{"compound": "electron-impact ion-pair formation from gas-phase RuCl(NH₂) yielding RuCl⁺ and NH₂⁻", "method": "PBE0-D3(BJ)//ωB97X-D3(BJ)", "remark": "not checked against measurements", "thermochemical threshold energy at 0 K [eV]": 10.67}
{"compound": "the gas-phase ion-pair formation e⁻ + CF2Cl2 → CFCl2⁺ + F⁻ + e⁻", "method": "PBE0-D3(BJ)//ωB97X-D3(BJ)", "remark": "not checked against measurements", "thermochemical threshold energy at 0 K [eV]": 9.74}
{"compound": "gas-phase ion-pair formation e⁻ + PtMe(cod) → PtMe⁻ + cod⁺ + e⁻", "system": "cod: 1,5-cyclooctadiene", "method": "B2GP-PLYP-D3(BJ)//ωB97X-D3(BJ)", "remark": "not checked against measurements", "thermochemical threshold energy at 0 K [eV]": 9.32}
{"compound": "gas-phase dissociative ionization e⁻ + GeMe(CF3) → Ge(CF3)⁺ (rearranged) + CH3 + 2 e⁻", "method": "PBE0-D3(BJ)//ωB97X-D3(BJ)", "remark": "not checked against measurements", "thermochemical threshold energy at 0 K [eV]": 10.17}
{"compound": "gas-phase ion-pair formation e⁻ + SiCl(OMe)3 → Si(OMe)3⁺ + Cl⁻ + e⁻", "method": "B2GP-PLYP-D3(BJ)//ωB97X-D3(BJ)", "remark": "not checked against measurements", "thermochemical threshold energy at 0 K [eV]": 7.58}
{"compound": "gas-phase dissociative electron attachment e⁻ + Si(OMe) → Si + OCH3⁻", "method": "CCSD(T)//ωB97X-D3(BJ)", "remark": "not checked against measurements", "thermochemical threshold energy at 0 K [eV]": 3.00}
{"compound": "RhH(CO)₃⁺ + CO + 2e⁻ channel in electron ionization of gas-phase RhH(CO)₄", "method": "B2GP-PLYP-D3(BJ)//ωB97X-D3(BJ)", "remark": "not checked against measurements", "thermochemical threshold energy at 0 K [eV]": 9.58}
{"compound": "MoF⁺ + H + 2e⁻ channel in electron ionization of gaseous MoHF", "method": "PBE0-D3(BJ)//ωB97X-D3(BJ)", "remark": "not checked against measurements", "thermochemical threshold energy at 0 K [eV]": 10.52}
{"compound": "gas-phase EI fragmentation pathway TiHCl₂ + e⁻ → TiHCl + Cl⁺ + 2e⁻", "method": "B2GP-PLYP-D3(BJ)//ωB97X-D3(BJ)", "remark": "not checked against measurements", "thermochemical threshold energy at 0 K [eV]": 17.54}
{"compound": "gas-phase dissociative ionization e⁻ + O2 → O⁺ + O + 2 e⁻", "system": "parent molecule: oxygen", "method": "r2SCAN-D4//ωB97X-D3(BJ)", "remark": "not checked against measurements", "thermochemical threshold energy at 0 K [eV]": 19.19}
{"compound": "gas-phase dissociative electron attachment e⁻ + MgCpH → MgH + Cp⁻", "method": "r2SCAN-D4//ωB97X-D3(BJ)", "remark": "not checked against measurements", "thermochemical threshold energy at 0 K [eV]": 1.82}
{"compound": "gas-phase dissociative ionization e⁻ + Al(iPr)Cl2 → Al(iPr)Cl + Cl⁺ + 2 e⁻", "method": "PBE0-D3(BJ)//ωB97X-D3(BJ)", "remark": "not checked against measurements", "thermochemical threshold energy at 0 K [eV]": 17.90}
{"compound": "gas-phase DEA reaction InH(NH₂)₂ + e⁻ → In(NH₂)₂ + H⁻", "method": "r2SCAN-D4//ωB97X-D3(BJ)", "remark": "not checked against measurements", "thermochemical threshold energy at 0 K [eV]": 2.18}
{"compound": "the gas-phase ion-pair formation e⁻ + SnMe3(SiCl3) → SnMe2(SiCl3)⁺ + CH3⁻ + e⁻", "method": "r2SCAN-D4//ωB97X-D3(BJ)", "remark": "not checked against measurements", "thermochemical threshold energy at 0 K [eV]": 9.61}
{"compound": "RuOI₂⁺ + O + 2e⁻ channel in electron ionization of gaseous RuO₂I₂", "method": "PBE0-D3(BJ)//ωB97X-D3(BJ)", "remark": "not checked against measurements", "thermochemical threshold energy at 0 K [eV]": 12.75}
{"compound": "the gas-phase dissociative ionization e⁻ + Se(NMe2) → Se + NMe2⁺ + 2 e⁻", "method": "PBE0-D3(BJ)//ωB97X-D3(BJ)", "remark": "not checked against measurements; a ground state's spin is unsure; the ion is taken intact, though it has a lower isomer", "thermochemical threshold energy at 0 K [eV]": 11.20}
{"compound": "gas-phase DEA channel GeCl₃(OAc) + e⁻ → GeCl₃⁻ + OAc", "method": "PBE0-D3(BJ)//ωB97X-D3(BJ)", "remark": "not checked against measurements", "thermochemical threshold energy at 0 K [eV]": -0.24}
{"compound": "the gas-phase ion-pair formation e⁻ + Cr(CO)4 → Cr(CO)3⁻ + CO⁺ + e⁻", "method": "PBE0-D3(BJ)//ωB97X-D3(BJ)", "remark": "not checked against measurements; the double hybrid and the other functionals disagree; a ground state's spin is unsure", "thermochemical threshold energy at 0 K [eV]": 14.08}
{"compound": "AlH(SiH₃)⁺ + H + 2e⁻ channel in electron ionization of gaseous AlH₂(SiH₃)", "method": "PBE0-D3(BJ)//ωB97X-D3(BJ)", "remark": "not checked against measurements", "thermochemical threshold energy at 0 K [eV]": 10.00}
{"compound": "gas-phase DEA reaction TeO(OH) + e⁻ → Te(OH) + O⁻", "method": "r2SCAN-D4//ωB97X-D3(BJ)", "remark": "not checked against measurements", "thermochemical threshold energy at 0 K [eV]": 2.54}
{"compound": "gas-phase ion-pair formation e⁻ + BMe3(PH3) → BMe2(PH3)⁺ + CH3⁻ + e⁻", "method": "ωB97M-V//ωB97X-D3(BJ)", "remark": "not checked against measurements", "thermochemical threshold energy at 0 K [eV]": 9.01}
{"compound": "polar dissociation of an isolated GeH₃F molecule to GeH₂F⁺ and H⁻ by electron impact", "method": "CCSD(T)//ωB97X-D3(BJ)", "remark": "not checked against measurements", "thermochemical threshold energy at 0 K [eV]": 11.14}
{"compound": "gas-phase dissociative ionization e⁻ + Al(OiPr)2 → Al(OiPr)⁺ + OiPr + 2 e⁻", "method": "CCSD(T)//ωB97X-D3(BJ)", "remark": "not checked against measurements", "thermochemical threshold energy at 0 K [eV]": 11.42}
{"compound": "the gas-phase dissociative ionization e⁻ + TiCl3(NH3) → TiCl2(NH3) + Cl⁺ + 2 e⁻", "method": "PBE0-D3(BJ)//ωB97X-D3(BJ)", "remark": "not checked against measurements", "thermochemical threshold energy at 0 K [eV]": 17.42}